Computed values

wurtzite ZnO [P63mc] (+0.75% shear strain between [11-20] and [1-100]) was studied in PET-MAD-S 1.6 (machine-learned potential), where its energy relative to the unstrained structure equals 0.088 meV per atom and its shearing stress (τ) equals 0.303 GPa.
TaNbW2 [Fm-3m] was studied in PET-MAD-S 1.6 (machine-learned potential), where its Voigt–Reuss–Hill shear modulus equals 58.48 GPa, its Hill-averaged Young's modulus equals 157.4 GPa, its C11 equals 237.8 GPa, its C12 equals 137.0 GPa, its C44 equals 64.59 GPa and its Poisson's ratio from the Hill-averaged bulk and shear moduli equals 0.346.